{"formula": "the reaction CCHCHC* + O* → CCHCC* + OH* on Mo(110)", "xc": "harmonic transition-state theory on RPBE//rev-vdW-DF2", "log10 of the forward rate constant in s⁻¹ (200 °C, per site at unit coverages)": -10.6, "log10 of the forward rate constant in s⁻¹ (300 °C, per site at unit coverages)": -6.4, "log10 of the forward rate constant in s⁻¹ (400 °C, per site at unit coverages)": -3.5, "log10 of the backward rate constant in s⁻¹ (300 °C, per site at unit coverages)": 3.5}
{"formula": "CH3CC* dissociation into CH3C* and C* on the Si-terminated Mo3Si(110) surface", "xc": "harmonic transition-state theory on RPBE//rev-vdW-DF2", "log10 of the forward rate constant in s⁻¹ (200 °C)": -3.0, "log10 of the forward rate constant in s⁻¹ (300 °C)": -0.1, "log10 of the forward rate constant in s⁻¹ (400 °C)": 1.9, "log10 of the backward rate constant in s⁻¹ (300 °C, per site at unit coverages)": 7.4}
{"formula": "the reaction cyclo[C(CHC)CHCHCHCHCH]* + O* → cyclo[C(CC)CHCHCHCHCH]* + OH* on Ru(10-15)", "xc": "harmonic transition-state theory on rev-vdW-DF2", "remark": "this method missed its lab check on barriers", "log10 of the forward rate constant in s⁻¹ (200 °C, per site at unit coverages)": -3.8, "log10 of the forward rate constant in s⁻¹ (300 °C, per site at unit coverages)": -0.7, "log10 of the forward rate constant in s⁻¹ (400 °C, per site at unit coverages)": 1.4, "log10 of the backward rate constant in s⁻¹ (300 °C, per site at unit coverages)": 2.6}
{"formula": "O3* → O2* + O* on Cu(111)", "xc": "harmonic transition-state theory on RPBE//rev-vdW-DF2", "remark": "it probably has a faster way to split", "log10 of the forward rate constant in s⁻¹ (200 °C)": 12.6, "log10 of the forward rate constant in s⁻¹ (300 °C)": 12.7, "log10 of the forward rate constant in s⁻¹ (400 °C)": 12.7, "log10 of the backward rate constant in s⁻¹ (300 °C, per site at unit coverages)": 0.7, "log10 of the reaction probability per collision from the gas (300 °C)": 0.0}